First-principles data

We ran HSE06 on MgCu2ZrTe4 (space group I-42m) (remark: doubtful) and found that its m<sub>e</sub>* is 0.48 m0. When Sr2CaMgZn2N4 (space group Amm2) is calculated with GLLB-SC, the m<sub>e</sub>* is 0.34 m0. When CaAgPO<sub>4</sub> (space group I-4) is calculated with PBEsol, the m<sub>e</sub>* is 0.56 m0. We ran LDA on LiCdTeI (space group R3m) and found that its m<sub>e</sub>* is 0.13 m0.